1. AlB3P2As2 in R3m, No. 160, germanium substituting for arsenic (Ge_As) (3-fold site), sublattice concentration 1/8: DFT-PBEsol calculated HOMO-LUMO energy gap ΔE_HL 0.000 eV
2. scheelite-type SrMoO4 in I41/a, (001) surface, 12.2 Å film: RPBE E_vac − E_VBM 7.04 eV